Relaxed structures from a DFT study of these cases:
- Ti on Al's site with added H near the interface of amorphous Al2O3 on amorphous InGaZnO4
- Ti on Al's site near the interface of amorphous Al2O3 on amorphous InGaZnO4

They can include metastable forms and reference structures, such as a clean host or a free molecule. Learned potentials proposed many of the starting structures, and made any amorphous part.

A periodic cell (Al51Ga20HIn20O158TiZn20, charge +2), relaxed in r2SCAN:
271
Lattice="11 0 0 0 11 0 0 0 25.6374" pbc="T T T"
O 7.587 9.496 0.22
O 0.296 9.926 0.245
Ga 8.315 3.763 0.327
In 2.589 3.941 0.516
Zn 6.983 0.269 0.72
Zn 3.578 0.534 0.679
O 5.707 7.186 0.652
In 9.422 9.106 1.044
Ga 5.699 5.299 1.086
O 8.977 5.338 1.114
In 3.585 7.514 1.083
O 1.406 7.729 1.148
O 5.865 3.235 1.185
In 10.96 6.153 1.183
O 3.846 5.383 1.34
O 9.099 2.663 1.614
O 3.339 9.831 1.628
O 3.112 2.188 1.669
Zn 10.999 2.899 1.653
O 0.422 0.975 1.754
Zn 1.461 9.653 1.855
O 0.942 4.476 2.192
O 5.811 0.297 2.373
O 8.765 10.634 2.438
O 9.623 7.566 2.529
Ga 5.756 2.133 2.587
O 6.371 5.555 2.882
Zn 8.43 5.835 2.959
Ga 10.339 0.325 3.076
O 4.265 7.698 3.106
Ga 2.812 2.012 3.457
Zn 8.822 2.889 3.499
O 0.37 9.747 3.497
In 4.23 9.886 3.53
O 0.987 6.707 3.732
O 7.126 2.12 3.839
O 4.56 2.696 3.92
Zn 4.942 4.706 3.965
Ga 1.307 4.865 3.991
Ga 10.696 8.008 3.969
In 7.321 10.934 4.103
Zn 2.81 7.123 4.233
O 2.887 0.379 4.261
O 9.345 4.552 4.262
In 5.981 7.318 4.31
O 1.606 3.007 4.375
O 10.072 1.476 4.489
O 5.984 9.387 4.493
O 3.174 5.204 4.608
O 7.891 6.88 4.965
O 2.883 8.822 5.127
Zn 1.531 10.19 5.063
Ga 5.681 2.448 5.512
O 8.699 10.073 5.451
Zn 0.087 2.943 5.649
O 6.128 4.256 5.56
O 10.602 8.168 5.774
O 6.532 0.911 5.941
O 0.822 4.902 5.927
In 8.239 4.973 5.944
O 5.046 6.822 6.184
In 2.753 4.066 6.42
In 9.682 0.559 6.465
In 8.587 8.233 6.514
O 4.124 2.399 6.654
Zn 0.255 6.556 6.69
O 0.726 10.753 6.749
In 3.784 8.265 6.923
Zn 2.732 0.921 7.034
O 9.675 2.642 7.028
O 1.476 2.503 7.169
O 9.379 6.318 7.32
O 4.1 10.371 7.29
Zn 5.644 5.358 7.373
O 1.64 7.708 7.619
In 6.297 10.811 7.635
O 6.988 8.807 7.739
O 7.408 4.47 7.822
Ga 0.691 9.309 7.913
O 8.358 0.432 8.136
O 3.95 4.556 8.149
In 8.016 2.559 8.523
Ga 4.31 2.656 8.63
O 6.002 1.886 8.701
In 0.18 3.003 8.751
O 10.03 9.118 8.762
Zn 8.7 5.505 8.952
O 4.125 8.275 9.028
O 3.251 1.094 9.084
Ga 3.808 10.18 9.193
O 5.823 6.045 9.418
O 1.88 9.741 9.356
O 10.856 1.126 9.614
O 9.409 3.79 9.64
Zn 2.077 7.675 9.593
In 6.236 8.143 9.565
O 5.646 10.317 9.798
O 1.55 3.952 9.98
In 9.285 10.882 9.991
Zn 1.583 0.517 10.077
Ga 4.265 5.231 10.072
O 8.18 7.047 10.125
Ga 9.793 7.947 10.255
O 4.282 3.38 10.437
O 0.288 6.961 10.357
Zn 6.077 1.193 10.547
O 8.013 1.46 10.594
O 2.947 6.409 10.719
Zn 6.916 5.782 11.15
Ga 2.626 3.055 11.255
In 0.941 5.389 11.533
O 9.497 9.345 11.48
O 2.06 1.388 11.685
In 9.155 2.781 11.71
O 3.4 9.243 11.77
O 5.095 5.76 11.935
Ga 4.134 7.405 11.92
O 7.815 4.406 12.047
O 5.933 8.299 11.97
O 5.132 1.022 12.168
O 10.869 3.671 12.249
Zn 5.08 10.141 12.279
O 2.429 4.261 12.631
O 10.047 1.045 12.833
Ga 0.885 1.17 13.063
Ga 9.822 9.03 13.3
Ga 2.338 9.1 13.306
Zn 4 4.923 13.416
O 0.573 8.323 13.424
O 3.225 7.301 13.51
Ga 5.747 1.824 13.639
Al 7.079 4.036 13.56
O 0.306 5.694 13.638
O 7.598 2.286 13.721
Ga 6.729 8.339 13.704
O 5.395 3.633 13.755
O 8.469 7.69 13.775
O 1.637 10.733 13.9
Al 0.287 3.974 13.98
O 6.338 10.12 14.026
O 1.061 2.438 14.328
Al 0.678 7.025 14.64
H 8.956 4.247 14.693
O 7.332 5.351 14.735
In 9.245 1.162 14.815
O 9.644 3.578 14.79
O 9.635 10.041 14.807
O 3.236 9.232 15.075
O 5.84 7.543 15.206
O 4.127 5.7 15.338
Al 3.647 7.499 15.329
O 5.282 1.349 15.371
Ti 8.597 6.701 15.649
Al 2.09 10.46 15.633
Al 6.225 10.868 15.635
O 1.99 6.764 15.736
O 10.311 7.381 15.725
O 3.125 3.41 15.834
Al 5.824 5.661 15.76
O 0.754 4.266 16.008
Al 1.486 2.501 16.078
Al 2.488 5.046 16.12
O 7.816 0.379 16.203
O 2.369 1.01 16.326
Al 9.974 9.113 16.34
Al 4.642 2.731 16.385
O 8.241 8.364 16.427
O 0.678 9.678 16.394
O 10.648 1.882 16.522
Al 9.966 3.589 16.674
O 5.838 4.065 16.651
O 8.994 5.181 16.778
O 5.594 9.714 16.782
Al 6.533 8.191 16.929
O 8.199 2.826 17.191
O 6.799 6.355 17.197
O 4.017 7.652 17.295
Al 7.409 4.362 17.457
O 2.868 10.2 17.742
Al 7.928 1.19 17.774
O 4.38 1.983 17.945
O 2.576 5.222 17.878
Al 4.287 9.295 17.879
O 1.609 2.61 18.069
Al 1.164 9.622 18.094
Al 2.732 1.091 18.167
Al 2.801 6.879 18.374
O 10.21 9.127 18.386
O 10.366 3.565 18.482
O 6.536 0.522 18.64
Al 10.939 1.801 18.597
O 1.442 7.97 18.583
O 9.369 0.823 18.724
Al 1.235 4.311 18.694
O 6.751 8.419 18.699
O 0.935 0.225 18.823
O 0.181 5.75 18.884
Al 7.295 6.724 19.117
O 7.628 4.782 19.172
Al 10.768 7.441 19.244
Al 9.534 5.05 19.294
O 9.03 6.848 19.288
Al 5.192 1.523 19.483
Al 9.533 10.305 19.608
O 4.621 9.336 19.654
Al 6.435 9.944 19.795
O 3.416 0.911 19.9
O 3.524 6.729 19.976
O 6.014 6.334 20.303
O 0.479 1.943 20.426
O 1.919 4.259 20.386
O 6.076 2.822 20.453
O 8.057 10.129 20.476
Al 1.015 0.224 20.706
Al 6.146 4.611 20.849
Al 4.92 7.741 20.762
O 2.116 9.782 20.832
O 5.642 0.354 20.882
O 9.824 4.713 20.987
O 0.163 7.49 20.98
O 10.502 10.347 21.037
Al 3.813 10.478 20.958
Al 2.989 5.487 21.107
Al 1.318 3 21.503
O 6.278 8.746 21.451
O 4.412 4.562 21.661
Al 6.652 1.661 21.841
Al 1.71 8.203 21.775
Al 0.105 5.809 21.855
O 3.666 8.272 22.002
Al 7.645 9.616 22.13
O 1.868 6.314 22.187
O 8.31 2.353 22.273
O 7.225 4.867 22.311
Al 8.91 4.207 22.432
O 1.025 0.491 22.514
O 2.719 2.455 22.511
O 0.485 3.998 22.667
O 3.912 10.947 22.762
Al 4.165 3.356 22.945
Al 10.645 10.251 22.855
O 7.031 0.099 23.006
O 9.11 9.088 22.986
O 5.644 2.4 23.134
O 9.814 5.962 23.103
Al 2.498 0.848 23.309
O 0.811 8.881 23.272
O 5.056 6.451 23.564
Al 4.171 7.92 23.639
Al 6.607 5.772 23.725
Al 9.301 7.479 23.78
Al 5.392 10.838 23.757
Al 8.745 1.733 23.895
O 10.042 0.543 24.185
O 9.35 3.559 24.227
O 7.604 7.18 24.208
O 5.384 9.13 24.253
Al 0.137 3.948 24.36
O 4.084 3.473 24.706
O 2.853 8.053 24.773
O 2.173 0.53 24.968
Al 5.743 2.648 25.036
Al 1.069 8.408 25.019
O 6.711 4.614 25.104
O 5.232 0.815 25.246
O 7.533 1.964 25.192
O 1.02 5.168 25.239
O 10.296 7.678 25.236
Al 6.575 8.233 25.215
O 0.627 2.587 25.365
Al 0.472 0.753 25.513

A periodic cell (Al51Ga20HIn20O158TiZn20, charge +2), relaxed in r2SCAN:
271
Lattice="11 0 0 0 11 0 0 0 25.6374" pbc="T T T"
O 7.561 9.495 0.219
O 0.259 9.925 0.239
Ga 8.276 3.765 0.319
In 2.556 3.951 0.515
O 5.668 7.195 0.63
Zn 6.934 0.27 0.672
Zn 3.528 0.546 0.665
Ga 5.674 5.313 1.069
O 8.946 5.341 1.1
In 3.548 7.519 1.084
O 1.37 7.73 1.137
In 9.395 9.092 1.052
O 5.846 3.242 1.167
In 10.933 6.147 1.174
O 3.822 5.39 1.33
O 9.068 2.668 1.606
O 3.32 9.836 1.61
O 0.401 0.973 1.747
O 3.083 2.197 1.657
Zn 10.973 2.898 1.652
Zn 1.442 9.652 1.845
O 0.919 4.478 2.194
O 5.82 0.295 2.353
O 9.642 7.552 2.536
O 8.784 10.61 2.457
Ga 5.771 2.129 2.563
O 6.37 5.569 2.857
Zn 8.432 5.824 2.958
Ga 10.358 0.302 3.088
O 4.264 7.711 3.094
Ga 2.832 2.016 3.453
Zn 8.839 2.884 3.504
O 0.396 9.736 3.519
In 4.243 9.889 3.504
O 1.035 6.71 3.738
O 7.134 2.114 3.826
O 4.583 2.691 3.899
Zn 4.962 4.702 3.958
Ga 1.322 4.87 3.996
Ga 10.726 7.987 3.979
In 7.351 10.923 4.102
O 2.902 0.374 4.238
O 9.364 4.55 4.256
Zn 2.852 7.124 4.285
In 6.007 7.327 4.273
O 1.622 3.01 4.366
O 10.093 1.467 4.491
O 5.999 9.395 4.476
O 3.195 5.193 4.604
O 7.915 6.885 4.955
Zn 1.575 10.181 5.08
O 2.938 8.831 5.161
O 8.741 10.041 5.439
Ga 5.756 2.439 5.475
O 6.17 4.26 5.521
Zn 0.151 2.92 5.665
O 10.637 8.118 5.788
In 8.281 4.994 5.947
O 6.628 0.913 5.95
O 0.852 4.893 5.955
O 5.07 6.831 6.131
In 9.754 0.51 6.448
In 2.812 4.065 6.424
In 8.629 8.216 6.526
O 4.196 2.369 6.61
Zn 0.261 6.53 6.758
O 0.781 10.715 6.781
In 3.869 8.279 6.947
Zn 2.82 0.916 7.072
O 9.784 2.587 7.059
O 1.556 2.487 7.181
Zn 5.68 5.37 7.317
O 4.181 10.381 7.342
O 9.352 6.319 7.389
O 1.718 7.671 7.652
In 6.371 10.806 7.65
O 7.45 4.39 7.776
O 7.064 8.81 7.786
Ga 0.789 9.276 7.964
O 8.46 0.392 8.136
O 4.043 4.524 8.113
In 8.11 2.532 8.482
Ga 4.446 2.677 8.555
O 6.104 1.832 8.659
In 0.251 3.018 8.755
O 10.142 9.049 8.809
Zn 8.491 5.561 9.031
O 4.226 8.277 9.049
O 3.367 1.144 9.123
O 6.033 6.082 9.242
Ga 3.901 10.172 9.257
O 1.979 9.758 9.381
O 9.452 3.845 9.629
Zn 2.254 7.581 9.596
In 6.362 8.116 9.622
O 10.935 1.193 9.734
O 5.734 10.315 9.876
O 1.677 3.875 10.001
In 9.389 10.866 9.968
Zn 1.677 0.544 10.075
Ga 4.678 5.251 10.171
O 4.572 3.384 10.391
O 0.501 6.911 10.447
O 8.341 7.063 10.373
Ga 10.009 7.931 10.379
Zn 6.145 1.264 10.546
O 8.098 1.476 10.576
O 3.221 6.35 10.722
Ga 2.915 3.007 11.157
O 9.789 9.441 11.477
In 9.194 2.886 11.585
In 1.188 5.271 11.558
O 2.256 1.394 11.693
O 3.537 9.286 11.726
Ga 4.295 7.406 11.932
O 5.417 5.822 11.955
Zn 7.44 6.174 11.998
O 6.058 8.338 12.027
O 5.216 1.074 12.183
Zn 5.24 10.184 12.194
O 0.007 3.412 12.313
O 8.086 4.433 12.407
O 2.752 4.199 12.552
O 10.186 0.806 12.854
Ga 0.93 1.504 12.919
Ga 2.468 9.143 13.234
Ga 10.543 9.911 13.162
O 0.695 8.386 13.318
Zn 4.349 4.797 13.362
O 0.342 5.635 13.519
O 3.331 7.369 13.477
Ga 5.856 1.834 13.671
O 7.726 2.017 13.781
O 8.176 7.218 13.821
Ga 6.726 8.367 13.839
O 1.422 10.746 13.761
O 5.758 3.629 13.894
Al 7.624 3.845 14.005
Al 0.012 3.985 14.09
O 6.335 10.126 14.102
O 0.944 2.497 14.397
Al 0.68 7.047 14.428
O 9.563 9.941 14.731
O 9.363 3.734 14.793
In 9.27 1.087 14.886
O 3.146 9.296 15.043
O 7.168 5.236 15.087
O 4.035 5.679 15.295
Al 3.618 7.527 15.297
O 5.719 7.556 15.295
O 5.28 1.379 15.41
Al 1.932 10.486 15.527
Ti 8.377 6.55 15.637
O 1.917 6.785 15.613
Al 6.199 10.893 15.696
O 10.353 7.24 15.754
O 3.028 3.401 15.851
Al 5.642 5.655 15.93
O 0.611 4.317 16
Al 2.406 5.062 16.041
Al 1.386 2.528 16.114
O 7.822 0.285 16.296
O 2.221 0.991 16.299
O 8.18 8.295 16.35
Al 9.849 9.117 16.303
O 0.566 9.676 16.344
Al 4.545 2.724 16.422
O 10.513 1.906 16.514
H 10.774 6.741 16.489
Al 9.772 3.607 16.633
O 5.518 9.729 16.806
O 5.622 4.101 16.878
O 8.915 5.224 16.971
Al 6.486 8.225 16.955
O 8.034 2.845 17.182
O 6.683 6.389 17.302
O 3.896 7.671 17.272
Al 7.266 4.382 17.532
Al 7.842 1.206 17.806
O 2.455 5.262 17.811
O 2.772 10.207 17.76
O 4.248 1.923 17.946
Al 4.192 9.309 17.873
O 1.505 2.622 18.047
Al 1.067 9.641 18.05
Al 2.614 1.065 18.162
O 10.099 9.149 18.346
Al 2.698 6.898 18.36
O 10.265 3.573 18.465
O 1.325 7.984 18.531
O 6.44 0.548 18.647
Al 10.843 1.835 18.625
Al 1.116 4.347 18.633
O 6.731 8.482 18.708
O 0.833 0.237 18.796
O 9.281 0.872 18.762
O 0.056 5.803 18.75
O 7.514 4.79 19.25
Al 9.435 5.079 19.243
Al 7.212 6.781 19.159
O 8.94 6.882 19.346
Al 10.671 7.47 19.256
Al 5.081 1.527 19.491
O 4.551 9.339 19.644
Al 9.455 10.334 19.603
Al 6.36 9.975 19.803
O 3.284 0.914 19.926
O 3.424 6.758 19.957
O 1.802 4.31 20.341
O 5.918 6.371 20.308
O 0.416 1.948 20.42
O 5.993 2.82 20.437
O 7.985 10.182 20.485
Al 0.971 0.224 20.688
Al 6.112 4.624 20.801
Al 4.84 7.765 20.762
O 2.047 9.762 20.814
O 5.541 0.362 20.879
O 9.786 4.733 20.94
O 0.128 7.472 20.963
O 10.453 10.34 21.014
Al 3.733 10.476 20.962
Al 2.921 5.495 21.081
O 6.214 8.769 21.439
Al 1.257 3.024 21.473
O 4.344 4.568 21.619
Al 6.59 1.673 21.827
Al 0.06 5.802 21.844
Al 1.659 8.198 21.774
O 3.607 8.286 22.005
Al 7.584 9.63 22.129
O 8.256 2.363 22.249
O 1.821 6.311 22.191
O 7.178 4.88 22.279
Al 8.868 4.224 22.396
O 0.977 0.487 22.493
O 2.656 2.483 22.491
O 0.417 4.003 22.649
Al 10.595 10.255 22.839
O 3.841 10.954 22.761
Al 4.112 3.381 22.925
O 6.962 0.112 22.989
O 9.057 9.095 22.969
O 5.589 2.421 23.117
O 9.758 5.969 23.076
Al 2.437 0.875 23.296
O 0.754 8.878 23.261
O 5.009 6.453 23.537
Al 4.127 7.922 23.638
Al 6.564 5.779 23.699
Al 5.327 10.845 23.743
Al 9.257 7.486 23.767
Al 8.707 1.752 23.873
O 9.994 0.548 24.165
O 9.302 3.568 24.207
O 7.558 7.189 24.187
O 5.344 9.138 24.241
Al 0.089 3.945 24.35
O 4.036 3.486 24.69
O 2.81 8.058 24.767
O 2.122 0.545 24.954
Al 5.7 2.663 25.016
Al 1.026 8.41 25.01
O 6.672 4.623 25.082
O 5.183 0.828 25.228
O 7.491 1.969 25.171
O 0.982 5.162 25.225
O 10.253 7.677 25.224
Al 6.54 8.244 25.202
O 0.569 2.585 25.355
Al 0.423 0.753 25.507

A periodic cell (Al51Ga20HIn20O158TiZn20, charge +2), relaxed in r2SCAN:
271
Lattice="11 0 0 0 11 0 0 0 25.6374" pbc="T T T"
O 7.565 9.495 0.221
O 0.264 9.924 0.245
Ga 8.283 3.766 0.323
In 2.562 3.947 0.515
O 5.67 7.194 0.63
Zn 6.944 0.269 0.685
Zn 3.539 0.54 0.669
Ga 5.677 5.311 1.071
O 8.95 5.343 1.102
In 3.551 7.516 1.088
O 1.375 7.728 1.142
In 9.399 9.093 1.055
O 5.851 3.242 1.171
In 10.938 6.146 1.175
O 3.825 5.387 1.333
O 9.073 2.67 1.611
O 3.319 9.835 1.619
O 3.088 2.193 1.66
Zn 10.977 2.9 1.651
O 0.402 0.975 1.75
Zn 1.442 9.649 1.854
O 0.922 4.478 2.194
O 5.815 0.295 2.358
O 9.636 7.554 2.538
O 8.777 10.616 2.453
Ga 5.764 2.129 2.567
O 6.368 5.57 2.858
Zn 8.43 5.826 2.959
Ga 10.351 0.307 3.087
O 4.257 7.709 3.099
Ga 2.825 2.015 3.456
Zn 8.834 2.885 3.507
O 0.386 9.737 3.521
In 4.231 9.888 3.516
O 1.022 6.709 3.741
O 7.128 2.115 3.828
O 4.575 2.692 3.901
Zn 4.952 4.704 3.953
Ga 1.311 4.869 3.999
Ga 10.715 7.988 3.985
In 7.341 10.925 4.102
O 2.892 0.377 4.25
O 9.359 4.553 4.259
Zn 2.841 7.121 4.283
In 6 7.327 4.273
O 1.613 3.009 4.368
O 10.083 1.467 4.493
O 5.99 9.395 4.481
O 3.184 5.192 4.604
O 7.905 6.884 4.957
Zn 1.559 10.183 5.086
O 2.919 8.829 5.16
O 8.726 10.039 5.438
Ga 5.748 2.444 5.478
O 6.16 4.265 5.518
Zn 0.142 2.917 5.669
O 10.621 8.119 5.794
In 8.274 4.993 5.949
O 6.625 0.92 5.955
O 0.841 4.893 5.957
O 5.057 6.834 6.128
In 9.732 0.511 6.448
In 2.801 4.068 6.425
In 8.609 8.216 6.526
O 4.186 2.374 6.609
Zn 0.242 6.527 6.76
O 0.754 10.714 6.782
In 3.851 8.276 6.945
Zn 2.81 0.922 7.058
O 9.774 2.585 7.063
O 1.544 2.49 7.185
Zn 5.67 5.369 7.308
O 4.167 10.382 7.323
O 9.334 6.323 7.396
O 1.693 7.67 7.655
In 6.359 10.812 7.653
O 7.439 4.387 7.773
O 7.051 8.816 7.791
Ga 0.763 9.275 7.964
O 8.451 0.39 8.145
O 4.034 4.526 8.113
In 8.1 2.531 8.483
Ga 4.43 2.677 8.559
O 6.092 1.841 8.662
In 0.241 3.021 8.761
O 10.13 9.051 8.84
Zn 8.46 5.568 9.037
O 4.205 8.283 9.046
O 3.344 1.147 9.108
O 6.025 6.086 9.226
Ga 3.876 10.182 9.231
O 1.961 9.766 9.366
O 9.436 3.848 9.626
Zn 2.225 7.58 9.594
In 6.342 8.12 9.624
O 10.912 1.209 9.771
O 5.699 10.333 9.862
O 1.643 3.895 10.019
In 9.379 10.859 9.985
Zn 1.661 0.544 10.076
Ga 4.671 5.25 10.153
O 4.543 3.388 10.393
O 8.323 7.066 10.39
Ga 9.992 7.935 10.414
Zn 6.137 1.258 10.547
O 0.49 6.924 10.484
O 8.087 1.47 10.583
O 3.204 6.337 10.696
Ga 2.882 3.021 11.164
O 9.779 9.442 11.517
In 9.201 2.879 11.57
In 1.159 5.284 11.601
O 2.241 1.394 11.692
O 3.454 9.272 11.724
O 5.415 5.841 11.937
Ga 4.251 7.41 11.884
Zn 7.448 6.173 12.029
O 5.975 8.382 11.957
O 5.17 1.101 12.168
Zn 5.126 10.217 12.175
O 0.009 3.379 12.328
O 8.118 4.435 12.402
O 2.732 4.209 12.563
O 10.168 0.772 12.914
Ga 0.919 1.467 12.927
Ga 2.411 9.067 13.244
Ga 10.517 9.881 13.227
Zn 4.329 4.838 13.345
O 0.648 8.344 13.398
O 3.332 7.327 13.454
Ga 5.814 1.881 13.643
O 0.298 5.612 13.571
O 7.683 2.008 13.74
O 8.078 7.279 13.809
Ga 6.583 8.341 13.76
O 1.417 10.717 13.763
O 5.755 3.678 13.893
Al 7.642 3.827 13.984
Al 0.03 3.942 14.102
O 6.289 10.111 14.09
O 0.982 2.463 14.4
Al 0.554 7.012 14.56
O 9.383 3.595 14.793
In 9.246 1.139 14.904
O 9.575 9.955 14.857
O 7.261 5.242 15.034
O 3.18 9.277 15.015
O 4.044 5.665 15.303
Al 3.611 7.5 15.275
O 5.649 7.553 15.258
O 5.225 1.41 15.371
H 8.19 9.171 15.48
Al 2 10.493 15.499
O 1.918 6.778 15.619
Ti 8.439 6.58 15.66
O 10.188 7.331 15.684
Al 6.125 10.922 15.661
Al 5.698 5.636 15.835
O 3.034 3.408 15.859
O 0.614 4.277 16.002
Al 2.397 5.062 16.047
Al 1.415 2.506 16.118
O 7.743 0.334 16.242
O 8.063 8.531 16.245
O 2.278 0.982 16.303
Al 4.558 2.755 16.419
Al 10.065 9.033 16.358
O 0.711 9.639 16.362
O 10.555 1.874 16.547
Al 9.826 3.591 16.637
O 5.675 4.125 16.84
O 5.471 9.762 16.79
O 8.932 5.188 16.935
Al 6.36 8.223 16.92
O 8.066 2.811 17.192
O 6.793 6.45 17.192
O 3.954 7.672 17.299
Al 7.318 4.352 17.503
Al 7.839 1.173 17.793
O 2.476 5.246 17.817
O 2.827 10.239 17.82
Al 4.213 9.312 17.919
O 4.294 1.958 17.953
O 1.536 2.605 18.055
Al 1.158 9.64 18.083
Al 2.663 1.086 18.172
O 10.145 9.123 18.311
Al 2.74 6.876 18.366
O 10.286 3.561 18.466
Al 10.852 1.812 18.601
O 1.383 7.977 18.558
O 6.447 0.523 18.655
O 9.287 0.831 18.735
Al 1.158 4.319 18.663
O 6.706 8.472 18.667
O 0.84 0.223 18.808
O 0.12 5.76 18.866
Al 7.24 6.782 19.122
O 7.531 4.81 19.207
Al 9.466 5.069 19.24
Al 10.722 7.443 19.234
O 8.974 6.884 19.27
Al 5.113 1.531 19.5
Al 9.484 10.304 19.585
O 4.569 9.336 19.678
Al 6.375 9.964 19.806
O 3.328 0.93 19.931
O 3.461 6.734 19.965
O 5.954 6.373 20.291
O 0.42 1.944 20.415
O 6.027 2.826 20.439
O 1.865 4.259 20.352
O 8.011 10.126 20.464
Al 0.967 0.226 20.692
Al 6.126 4.63 20.805
Al 4.86 7.752 20.78
O 2.061 9.775 20.814
O 5.576 0.365 20.892
O 9.763 4.741 20.947
O 0.114 7.502 20.963
O 10.457 10.338 21.016
Al 3.749 10.485 20.968
Al 2.938 5.479 21.088
Al 1.268 3.005 21.483
O 6.232 8.757 21.451
O 4.37 4.567 21.633
Al 6.611 1.675 21.833
Al 0.048 5.815 21.826
Al 1.662 8.201 21.77
O 3.608 8.277 22.009
Al 7.605 9.622 22.126
O 1.811 6.306 22.164
O 8.272 2.362 22.258
O 7.187 4.879 22.286
Al 8.876 4.219 22.409
O 0.983 0.492 22.496
O 2.666 2.477 22.508
O 0.41 3.994 22.64
Al 10.603 10.252 22.843
O 3.856 10.953 22.764
Al 4.126 3.373 22.931
O 6.989 0.107 22.993
O 9.072 9.092 22.976
O 5.602 2.409 23.122
O 9.768 5.97 23.082
Al 2.447 0.867 23.303
O 0.768 8.882 23.265
O 5.021 6.462 23.532
Al 4.134 7.928 23.642
Al 6.571 5.78 23.704
Al 5.348 10.849 23.743
Al 9.265 7.484 23.774
Al 8.716 1.746 23.882
O 10.005 0.545 24.171
O 9.31 3.567 24.217
O 7.566 7.188 24.194
O 5.351 9.141 24.244
Al 0.1 3.944 24.345
O 4.05 3.485 24.694
O 2.817 8.056 24.772
O 2.131 0.536 24.96
Al 5.71 2.66 25.023
Al 1.033 8.411 25.015
O 6.678 4.622 25.084
O 5.194 0.825 25.233
O 7.5 1.967 25.178
O 0.991 5.161 25.224
O 10.262 7.676 25.229
Al 6.545 8.244 25.205
O 0.581 2.584 25.355
Al 0.432 0.751 25.512
